DFT results

| crystal | space group | system | functional | remark | result | experimental value |
|---|---|---|---|---|---|---|
| NiPt$_{3}$TiSi$_{3}$ | Cmm2, no. 35 | - | HSE | doubtful: it includes the strain energy of another functional's geometry | excess enthalpy over a mechanical mixture of Cmm2 Ni$_{4}$TiSi$_{3}$ and Cmm2 Pt$_{4}$TiSi$_{3}$ 14.78 meV atom⁻¹ | - |
| TeSe$_{5}$ | C2, no. 5 | (100) surface, 21.1 Å thick film | GGA-PBEsol | - | theoretical E$_{gap}$ 0.44 eV | - |
| Sr$_{6}$ZrO$_{8}$ | Fm$\bar{3}$m, no. 225 | - | SOGGA11 | - | V/N 18.2 Å³ per atom | - |
| Ca3PtGa3Sn2 | P-62m | (10-10) surface, 12.5 Å film | GGA-PBEsol | - | surface energy 0.82 J m⁻² | - |
| Ir$_{4}$Ni$_{5}$ | I4/mmm, no. 139 | (110) surface, 16.5 Å thick film | r²SCAN | - | theoretical E$_{gap}$ 0.00 eV | - |
| Fe$_{3}$Pt$_{4}$Ni$_{2}$ | C2/m, no. 12 | (100) surface, 7.8 Å thick film | HSE | - | workfunction 4.35 eV | - |
| NaBaNb2O6 | P4/mmm | Sr substituting for Ba, 16.7% Sr | HSE | - | N(E) within ~0.4 eV of E$_{F}$ 0.145 states/eV per atom | - |
| TiCoGe | Pnma | (100) surface, 12.3 Å film | HSE | - | workfunction 2.86 eV | - |
| LaNbSi3 | P63/mmc | (11-20) surface, 12.4 Å film | SG4 | - | theoretical E$_{gap}$ 0.00 eV | - |
| Si$_{2}$Se | - | neutral Si antisite on the Se site in a sheet, 24-atom cell, Se-rich growth conditions | LDA | doubtful: it includes the strain energy of another functional's geometry | formation enthalpy 2.07 eV | - |
| In$_{8}$Te$_{3}$Se$_{4}$S | P3m1, no. 156 | P at the Se position (site 3 of 4), substituted fraction x = 1/12 | HSE06+D3(BJ) | - | theoretical HOMO-LUMO gap 0.000 eV; highest spin moment of any atom 0.204 μ_B | - |
| HfMoN | P4/nmm, no. 129 | Zr at the Hf position, x_Zr = 25% | MS0 | - | N(E) within ~0.4 eV of E$_{F}$ 0.379 states/eV per atom | - |
| HfSnSSe$_{3}$ | P2/m, no. 10 | - | HSE06+D3(BJ) | - | theoretical largest E$_{g}$ near the Fermi energy 0.218 eV; theoretical HOMO-LUMO gap 0.218 eV | - |
| MgPd$_{2}$Ag$_{6}$ | C2/m, no. 12 | (001) surface, 6.0 Å thick film | EAM (force field) | - | surface energy 1.26 J m⁻² | - |
| ZrTiAg | - | (101)-oriented film, thickness of about 10 Å, with substitution of the outermost Ag by Au | BEEF-vdW | - | N(E) within ~0.2 eV of E$_{F}$ 1.168 states/eV per atom; spin polarisation in the vicinity of the Fermi level 5.92 %; highest spin moment of any atom 0.674 μ_B | - |
| Ba$_{2}$RuInO$_{6}$ | Fm$\bar{3}$m, no. 225 | Cd at the In position, substituted fraction x = 1/4 | LDA | not the ground state; doubtful: it includes the strain energy of another functional's geometry | substitution energy E$_{sub}$ 1.60 eV | - |
| As$_{2}$Se$_{3}$ | - | S at the Se position (3-fold site) in a sheet, substituted fraction x = 1/27 | GGA-PBEsol | - | VBM depth below vacuum 5.30 eV | - |
| Ta4W | - | (100) film, about 7 Å thick ({210} on the underlying cubic axes), with V for the outermost Ta | HSE | - | workfunction 4.11 eV | - |
| Bi$_{2}$O$_{2}$Se | C2/c, no. 15 | (100) surface, 12.4 Å thick film | HISS+SOC | - | VBM depth below vacuum 5.19 eV | Bi2O2Se (I4/mmm): ionisation energy = 5.1 eV (n-type, valence band level) |
| M-YTaO4 | C2/c | Ir substituting for Y, 1 in 4 | HSE | - | unit cell dimension a 6.952 angstrom; unit cell dimension b 10.97 angstrom; cell parameter along the c axis 4.975 angstrom; average of the 8 shortest interatomic distances from the doping site 2.365 angstrom; change in cell volume per atom -1.962 % | - |
| Sn2Ge3 | I41 | neutral Sn-on-Ge antisite (next to 3 Ge and 1 Sn), 30-atom cell, Sn-rich | PET-MAD-S 1.6 (machine-learned potential) | - | formation enthalpy 0.09 eV | - |
| GeSi$_{8}$C$_{3}$ | Pmm2, no. 25 | - | GFN1-xTB (tight binding) | - | N(E) within ~0.4 eV of E$_{F}$ 0.137 states/eV per atom | - |
| SbVO$_{4}$ | I4$_{1}$md, no. 109 | neutral vacant O site (next to 2 Sb and 1 V), supercell size: 24 atoms, reference: pure elements | HSE | doubtful: it includes the strain energy of another functional's geometry | formation enthalpy 4.52 eV | - |
| NaHF$_{2}$ | Pnnm, no. 58 | neutral vacant Na site, supercell size: 32 atoms, reference: pure elements | SevenNet-0 (machine-learned potential) | - | formation enthalpy 4.55 eV | - |
| SnZnSe2 | P63mc | sheet, 1 layer | HSE06+D3(BJ) | - | theoretical E$_{gap}$ 2.02 eV | - |
| LaIrAl | Pnma, no. 62 | - | optPBE-vdW | - | N(E) within ~0.4 eV of E$_{F}$ 0.610 states/eV per atom | - |
| Ti$_{2}$Pt$_{3}$Ni$_{3}$ | Pmmm, no. 47 | neutral Pt antisite on the Ti site, supercell size: 32 atoms | GGA-PBEsol | - | N(E) within ~0.4 eV of E$_{F}$ 0.656 states/eV per atom | - |
| HfNbCSn | P$\bar{3}$m1, no. 164 | - | r²SCAN | - | unit cell dimension a 3.303 angstrom; cell parameter along the c axis 14.05 angstrom | - |
| Ta3W2Mo3 | Immm | (010) surface, 9.0 Å film | r²SCAN | - | workfunction 4.68 eV | - |
| InAlS2 | C2/m | - | HSE | doubtful: it includes the strain energy of another functional's geometry | heat of formation -0.91 eV atom⁻¹ | - |
| In3TiGa5Sb9 | P1 | close pair | HSE | - | theoretical largest E$_{g}$ near the Fermi energy 0.933 eV; theoretical HOMO-LUMO gap 0.933 eV; total spin moment per cell 2 μ_B; highest spin moment of any atom 0.991 μ_B; binding energy E$_{b}$ of the defect pair (negative for attraction) 0.008 eV | - |
| Cu$_{7}$Zn | Fm$\bar{3}$m, no. 225 | neutral C in an interstitial position, supercell size: 32 atoms | HLE17 | - | N(E) within ~0.4 eV of E$_{F}$ 0.245 states/eV per atom | - |